Simulation summary

Crystal & Space group & System & Method & Remark & Result \\
\hline
Al2CoMn4Ni & P-4m2 & - & r2SCAN & - & net magnetic moment 1.9 μB/atom \\
Ge3Pd2Sc2(110) surface & Cmcm & 7.8 Å slab & PBEsol & - & surface energy 1.5 J/m2 \\
MnCrIr6 & P-6m2 & - & PBEsol+SOC & doubtful: it includes the strain energy of another functional's geometry & energy of mixing from CrIr3 and MnIr3 in the P63/mmc structure -5.157 meV/atom \\
BaHfS4Sr & P21/m & - & HSE06 & - & formation energy -2.0 eV/atom \\
α-vanadium(V) oxide & - & arsenic on the vanadium site, site fraction 1/8 & r2SCAN & - & lattice constant a 3.515 Å; lattice constant b 11.53 Å; mean distance from the doped site to its 5 nearest neighbours 1.798 Å \\
HgMg2Se5Zn2 & I-4m2 & - & PBEsol+D3 & - & calculated smallest direct gap 1.011 eV \\
MoTa2W2(10-11) surface & R-3m & 11.3 Å slab & LDA & - & work function 4.2 eV \\
Mo4V(100) surface & C2/m & 18.9 Å slab & PBEsol & - & work function 4.2 eV \\
GeMo3Si5 & Imm2 & - & r2SCAN & - & lattice constant a 3.222 Å; lattice constant b 9.671 Å; lattice constant c 7.878 Å; density 6.777 g/cm³; mean distance to the nearest neighbour 2.582 Å; shortest distance between two atoms 2.567 Å \\
GeP4SnZn2 & I-4 & - & PET-OMAD-S (machine-learned potential) & - & volume 21 Å³/atom \\
CoPd & R-3m & - & MACE-MPA-0 (machine-learned potential) & - & volume 13 Å³/atom \\
Al2Ga5InN8 & P3m1 & neutral copper in an interstitial position, 48-atom simulation cell, with respect to the elemental phases & PBEsol & - & formation energy 4.0 eV \\
Fe2Ga2S5 & - & chromium on the iron site in a sheet, site fraction 1/8 & r2SCAN & not the ground state; doubtful & work function 4.2 eV \\
SnGe2As4 & P-42m & Ga substituting for Ge, 1 in 8 & r²SCAN+rVV10 & doubtful & substitution energy -0.1 eV \\
HfLa2O6Sr & R3 & neutral missing strontium atom, 40 atoms/cell & HSE06 & - & calculated widest gap near the Fermi level 4.745 eV; calculated gap between filled and empty levels 0.166 eV; net spin moment of the cell 2 μB; largest spin moment on one atom 0.374 μB \\
MgO6PoSr2 & C2/m & neutral missing strontium atom, 30 atoms/cell & WC & - & net spin moment of the cell 2 μB; largest spin moment on one atom 0.277 μB \\